- Zn$_{5}$Ga$_{12}$Al$_{2}$ (C2/m, No. 12): DFT-r2SCAN ρλ along the worst axis 19.1 ×10⁻¹⁶ Ω m²